Simulation summary

* Y5TeSe5 in P-1, neutral krypton interstitial (Kr_i), 33-atom cell: MGGAC density of states within about 0.4 eV of the Fermi level 0.325 states/eV per atom
* WLiF6 in Fm-3m, calcium on the lithium site (CaLi), 1 in 4: HSE06 (remark: doubtful: the average over energy may be far from the value at the Fermi level itself, and can even change the other way) density of states within about 0.4 eV of the Fermi level 0.361 states/eV per atom
* Al2AgCo2 in R3m, lead on the aluminum site (PbAl) (next to 3 Ag, 6 Al and 3 Co), 1 in 14: SOGGA density of states within about 0.4 eV of the Fermi level 0.825 states/eV per atom, spin polarisation near the Fermi level -40.58 %, net spin moment of the cell 13.12 μB, largest spin moment on one atom 1.622 μB
* Sn2Pd9Pt in P4/mmm: r2SCAN density of states within about 0.4 eV of the Fermi level 0.840 states/eV per atom
* Al2Pd9Nb in P4/mmm, neutral vacant niobium site (VNb), 48-atom cell: HSE06 (remark: doubtful: the cells may differ in a second way, such as a distortion that only some of them made, so their differences needn't come from the stated change) density of states within about 0.4 eV of the Fermi level 0.340 states/eV per atom
* AlTa2Zr3C2 in P3m1, zinc on the aluminum site (ZnAl), 1 in 4: PBEsol density of states within about 0.4 eV of the Fermi level 0.662 states/eV per atom
* α-tantalum hemicarbide, germanium on the tantalum site (GeTa), 1 in 18: r²SCAN+SOC density of states within about 0.4 eV of the Fermi level 0.234 states/eV per atom
* Ba4Ag3Al in Pmm2: r2SCAN density of states within about 0.4 eV of the Fermi level 0.808 states/eV per atom
* AlZn2Te4 in P-42m, tin on the aluminum site (SnAl), 1 in 4: PBEsol density of states within about 0.4 eV of the Fermi level 0.500 states/eV per atom
* InZr2 in P6_3/mmc, neutral vacant zirconium site (VZr) (14-fold site), 36-atom cell: r2SCAN density of states within about 0.4 eV of the Fermi level 0.914 states/eV per atom
* PtCo2 in I4/mmm, neutral carbon interstitial (C_i), 27-atom cell: OFR2 density of states within about 0.4 eV of the Fermi level 0.953 states/eV per atom, spin polarisation near the Fermi level -53.95 %, net spin moment of the cell 32.02 μB, largest spin moment on one atom 1.845 μB
* ZnIrLa in Pnma, neutral vacant lanthanum site (VLa), 24-atom cell: HISS density of states within about 0.4 eV of the Fermi level 0.347 states/eV per atom
* Sn3TaS4Se4 in P2/m, neutral vacant selenium site (VSe) (next to 1 Sn and 2 Ta), 24-atom cell: HISS density of states within about 0.4 eV of the Fermi level 0.115 states/eV per atom
* AlCuAu in Ama2, indium on the gold site (InAu), 1 in 12: optPBE-vdW density of states within about 0.4 eV of the Fermi level 0.242 states/eV per atom
* CuPdBa2P2 in P-6m2, neutral vacant palladium site (VPd), 24-atom cell: N12 (remark: doubtful) density of states within about 0.4 eV of the Fermi level 0.338 states/eV per atom
* Ga3Ca3Si in P-1, neutral vacant calcium site (VCa) (8-fold site), 28-atom cell: r2SCAN density of states within about 0.4 eV of the Fermi level 0.452 states/eV per atom
* Nb5B2As in Fmmm, neutral vacant niobium site (VNb) (14-fold site), 32-atom cell: HSE06 density of states within about 0.4 eV of the Fermi level 0.323 states/eV per atom
* CuNi3Pt12 in P4/mmm: LDA (VWN) density of states within about 0.4 eV of the Fermi level 1.378 states/eV per atom, spin polarisation near the Fermi level -17.21 %, largest spin moment on one atom 0.565 μB
* ordered Sn0.5Si1.5GeC in Pm, bismuth on the tin site (BiSn) (site 1 of 2), 1 in 4: PBEsol density of states within about 0.4 eV of the Fermi level 0.169 states/eV per atom
* Sn3AgRh4Sr2 in P-4m2, neutral vacant rhodium site (VRh) (site 1 of 3), 30-atom cell: HISS density of states within about 0.4 eV of the Fermi level 0.362 states/eV per atom
* TiRh3 in Pm-3m, Zr substituting for Ti, 12.5% Zr: HSE06 density of states within about 0.4 eV of the Fermi level 0.581 states/eV per atom
* Fe5B2Si in Fmmm, Ge substituting for Si, 1 in 4: optB88-vdW density of states within about 0.4 eV of the Fermi level 0.945 states/eV per atom, spin polarisation near the Fermi level -40.61 %, net spin moment of the cell 29.95 μB, largest spin moment on one atom 1.831 μB
* Sn2VTaSe8 in P-1: MS-B86bl (remark: doubtful: the average over energy may be far from the value at the Fermi level itself, and can even change the other way) density of states within about 0.4 eV of the Fermi level 0.385 states/eV per atom
* Fe13Ge3 in Pm-3m, manganese on the germanium site (MnGe), 1 in 6: r2SCAN density of states within about 0.4 eV of the Fermi level 0.648 states/eV per atom, spin polarisation near the Fermi level -31.80 %, net spin moment of the cell 65.41 μB, largest spin moment on one atom 2.737 μB
* B20 AlPt in P2_13, cobalt on the platinum site (CoPt), 1 in 32: HSE06 (remark: doubtful) density of states within about 0.4 eV of the Fermi level 0.186 states/eV per atom
* RuV2Ti in F-43m: rev-vdW-DF2 density of states within about 0.4 eV of the Fermi level 1.175 states/eV per atom
* L10 CuAu, silicon on the gold site (SiAu), 1 in 16: r2SCAN density of states within about 0.4 eV of the Fermi level 0.286 states/eV per atom
* PdIr2Y3 in C2/m: optB88-vdW density of states within about 0.4 eV of the Fermi level 0.461 states/eV per atom
* InAgAuCa in F-43m, neutral vacant indium site (VIn), 32-atom cell: r²SCAN+SOC density of states within about 0.4 eV of the Fermi level 0.352 states/eV per atom
* ThSiSe in I4/mmm, neutral Se-on-Si antisite, 30-atom cell: HSE06 (remark: doubtful) density of states within about 0.4 eV of the Fermi level 0.154 states/eV per atom
* Rh2PtS4 in I4_1/amd, antimony on the sulfur site (SbS), 1 in 16: r2SCAN density of states within about 0.4 eV of the Fermi level 0.484 states/eV per atom
* ordered ScHf0.75Zr0.25N2 in R-3m: HISS density of states within about 0.4 eV of the Fermi level 0.183 states/eV per atom